DFT results

According to rev-vdW-DF2, RhI3 [C2/m] has a shortest I-Rh distance of 2.676 Å.